CuPd2Zr (space group No. 59), (100) surface, 9.1 Å film by rev-vdW-DF2 → calculated Eg 0.0 eV
iron monoaluminide (space group No. 74), (001) surface, 4.1 Å film by r²SCAN (remark: doubtful) → work function 4.3 eV
K2NiF4-type barium orthostannate, Ni-on-Sn substitution, 1 in 5 by PBE0 → calculated ε(lowest unoccupied) − ε(highest occupied) 3.289 eV
AlPtRuTi (space group No. 99), (110) surface, 11.1 Å film by r2SCAN+D3(BJ) → density of electronic states g(E) within roughly 0.2 eV on either side of the Fermi level 0.358 states/eV per atom
Ge9Si2Sn3 (space group No. 1), neutral Si antisite on the Sn site (site 1 of 3), 28-atom cell by r²SCAN → average outward displacement of the defect's nearest neighbors -0.174 Å, maximum host-atom displacement 0.192 Å
Ge2TaZr2 (space group No. 127) by PET-OMat-S (machine-learned potential) → G_Hill 77.78 GPa, polycrystalline Young's modulus (Hill) 197.5 GPa, elastic tensor component C11 242.6 GPa, elastic tensor component C12 105.9 GPa, elastic tensor component C13 99.48 GPa, elastic tensor component C33 199.1 GPa
Cs2BeO2 (space group C2/m) by LAK → CBM effective mass 0.43 m0
As2CuMn2O8 (space group No. 2) by HSE12 → net magnetic moment μ 0.8 μB per atom
CoO6Sr2Te (space group No. 14), Cr-on-Co substitution, 1 in 4 by r²SCAN (remark: doubtful: the run may have ended in a false, metastable or unconverged electronic or spin state) → energy of substitution -1.3 eV
Ca2Ga4InPt3 (space group No. 115), neutral Ca antisite on the Ga site (site 2 of 3), 30-atom cell, from the pure elements by PET-OMat-S (machine-learned potential) → ΔEf 0.6 eV
rutile NiF2 (space group P42/mnm), Cu substituting for Ni, 1 in 8 by r²SCAN → energy of substitution 1.4 eV
Ag4HfSc (space group No. 123), (110) surface, 9.9 Å film by HSE (remark: doubtful: it includes the strain energy of another functional's geometry) → surface energy σ 1.3 J m-2